Simulation summary

tetragonal Ti2Pt2Pd (P4/mbm), (100) facet, 7.3 Å thick layer
functional: PBEsol
surface energy σ: 2.36 J m⁻²

tetragonal YRh3P (I4mm), (100) facet, 7.9 Å thick layer
functional: vdW-DF-C09
remark: doubtful: it includes the strain energy of another functional's geometry
surface energy σ: 2.16 J m⁻²

Ruddlesden-Popper Sr2TiO4 (I4/mmm), (100) facet, 9.7 Å thick layer
functional: r²SCAN+SOC
surface energy σ: 1.17 J m⁻²

tetragonal Sc2AgGa2 (P4/mbm), (100) facet, 10.1 Å thick layer
functional: PBEsol
surface energy σ: 1.64 J m⁻²

tetragonal Au4InSnSb2 (I4/mmm), (100) facet, 14.1 Å thick layer
functional: MACE-MPA-0 (machine-learned potential)
surface energy σ: 0.31 J m⁻²

orthorhombic SrHOI (Pnma), (010) facet, 6.3 Å thick layer
functional: r2SCAN
surface energy σ: 0.52 J m⁻²

monoclinic Li2Ba2ZrS5 (C2/m), (010) facet, 8.0 Å thick layer
functional: rVV10
remark: doubtful: it includes the strain energy of another functional's geometry
surface energy σ: 0.69 J m⁻²

tetragonal La4Ag3Cu (P4/mmm), (110) facet, 10.5 Å thick layer
functional: LDA
remark: doubtful: it includes the strain energy of another functional's geometry
surface energy σ: 0.90 J m⁻²

monoclinic CaAg2ZnF8 (C2/m), (010) facet, 10.3 Å thick layer
functional: r²SCAN+D3(BJ)
surface energy σ: 0.47 J m⁻²

monoclinic TiVO4 (P2_1/m), (010) facet, 7.3 Å thick layer
functional: MACE-MPA-0+D3(BJ) (machine-learned potential)
surface energy σ: 0.57 J m⁻²

tetragonal NbPt8 (I4/mmm), (001) facet, 7.8 Å thick layer
functional: SevenNet-l3i5 (machine-learned potential)
surface energy σ: 1.68 J m⁻²

rhombohedral HfV3C4 (R-3m), (11-20) facet, 7.5 Å thick layer
functional: PBEsol
surface energy σ: 3.27 J m⁻²

NbRuCu (I4mm), (110) surface, 4.6 Å film
functional: SevenNet-l3i5 (machine-learned potential)
surface energy σ: 1.79 J m⁻²

orthorhombic CaGeO3 perovskite, (001) facet, 10.5 Å thick layer
functional: PBEsol
surface energy σ: 1.22 J m⁻²

khatyrkite (Al2Cu), (101) facet, 5.6 Å thick layer
functional: PET-OMat-S (machine-learned potential)
surface energy σ: 1.07 J m⁻²

rhombohedral TlAsTe2 (R3m), (11-20) facet, 8.3 Å thick layer
functional: BEEF-vdW
remark: doubtful: it includes the strain energy of another functional's geometry
surface energy σ: 0.17 J m⁻²

TiNiSi2 (P4/nmm), (100) surface, 10.7 Å film
functional: PET-OMat-S (machine-learned potential)
surface energy σ: 2.02 J m⁻²

orthorhombic CrRu3 (Pmmn), (001) facet, 4.6 Å thick layer
functional: r2SCAN
surface energy σ: 2.77 J m⁻²

orthorhombic Ba2SrAg (Pnma), (100) facet, 4.2 Å thick layer
functional: HSE06
remark: doubtful: it includes the strain energy of another functional's geometry
surface energy σ: 0.39 J m⁻²

rhombohedral Y4Ru2Ag (R-3m), (10-11) facet, 8.2 Å thick layer
functional: r²SCAN+SOC
remark: doubtful: it includes the strain energy of another functional's geometry
surface energy σ: 1.10 J m⁻²

tetragonal La2Rh2In (P4/mbm), (100) facet, 7.6 Å thick layer
functional: optB88-vdW
remark: doubtful: it includes the strain energy of another functional's geometry
surface energy σ: 1.22 J m⁻²

CaLaCo4As4 (P4/mmm), (101) surface, 3.7 Å film
functional: PBEsol+SOC
surface energy σ: 1.20 J m⁻²

trigonal TiTa2Mo6 (P-31m), (11-20) facet, 7.7 Å thick layer
functional: r2SCAN
surface energy σ: 3.10 J m⁻²

monoclinic RhCo3Ni2Al6 (C2/m), (001) facet, 12.2 Å thick layer
functional: HSEsol
remark: doubtful: it includes the strain energy of another functional's geometry
surface energy σ: 2.24 J m⁻²

hexagonal SrPdP (P-6m2), (11-20) facet, 10.2 Å thick layer
functional: SevenNet-0 (machine-learned potential)
surface energy σ: 0.74 J m⁻²

rhombohedral LuCuO2 (R-3m), (11-20) facet, 6.8 Å thick layer
functional: MS1
remark: doubtful: it includes the strain energy of another functional's geometry
surface energy σ: 1.01 J m⁻²

Ag2Al2SSe3 (C2), (100) surface, 16.3 Å film
functional: SCAN
remark: doubtful: it includes the strain energy of another functional's geometry
surface energy σ: 0.77 J m⁻²

δ-TiH2, (111) facet, 10.1 Å thick layer
functional: r2SCAN
surface energy σ: 1.34 J m⁻²

Sc3GaO (Cmcm), (110) surface, 9.5 Å film
functional: PBEsol
surface energy σ: 1.55 J m⁻²

monoclinic Zn3SSe2 (Cc), (010) facet, 17.6 Å thick layer
functional: PBEsol
surface energy σ: 0.47 J m⁻²

cubic AuCuSi (F-43m), (110) facet, 6.1 Å thick layer
functional: r2SCAN
surface energy σ: 0.97 J m⁻²

tetragonal TiHfNbC3 (I4mm), (110) facet, 4.5 Å thick layer
functional: r2SCAN
surface energy σ: 1.85 J m⁻²